{"formula": "PbSiS2Se2", "sg": "C2", "xc": "r2SCAN", "electron band mass [m_0]": 0.56}
{"formula": "GaNi2Y", "sg": "R-3m", "xc": "SevenNet-l3i5 (machine-learned potential)", "frequency of the lowest Γ-point optical mode (negative values denote imaginary frequencies) [cm-1]": 90.14}
{"formula": "LaYO3", "sg": "R-3", "xc": "r2SCAN", "remark": "without LO-TO splitting", "highest phonon wavenumber at q = 0 (without LO–TO splitting) [cm-1]": 554}
{"formula": "Cu2AgCl4", "sg": "I-4", "xc": "GFN1-xTB (tight binding)", "volume [Å³ per atom]": 26.8}
{"formula": "Sn2In", "sg": "I4/mmm", "xc": "AM05", "remark": "doubtful: it relaxed to a cell whose proportions differ from the given one's by over 8%", "E_f [eV atom⁻¹]": 0.00}
{"formula": "ordered Mo0.75W0.25S3", "sg": "P4", "xc": "LDA", "harmonic mean of the directional hole effective masses [m_0]": 0.897}
{"formula": "Ge2Al3GaO8", "sg": "P1", "xc": "PBEsol", "E_f [eV atom⁻¹]": -2.24}
{"formula": "SnZrBa2O6", "sg": "Fm-3m", "xc": "PBEsol", "remark": "without LO-TO splitting", "highest phonon wavenumber at q = 0 (without LO–TO splitting) [cm-1]": 767}
{"formula": "ordered Cd0.5Zn0.5S", "sg": "P3m1", "case": "-1% (0001) biaxial strain", "xc": "PBEsol", "volume [Å³ per atom]": 21.6}
{"formula": "SiBiSe3", "sg": "P-31m", "case": "constrained to the SiBiTe3 lattice", "xc": "LDA", "frequency of the lowest Γ-point optical mode (negative values denote imaginary frequencies) [cm-1]": 37.55}
{"formula": "Nb2As", "sg": "I4/mmm", "xc": "HSE06", "volume [Å³ per atom]": 17.0}
{"formula": "MgLaCu2", "sg": "Fm-3m", "case": "+3.6% biaxial strain in the (111) plane, other dimensions held", "xc": "PET-OMAD-S (machine-learned potential)", "elastic strain energy [meV per atom]": 17.01, "average of the two in-plane principal stresses (tension taken as positive) [GPa]": 3.613}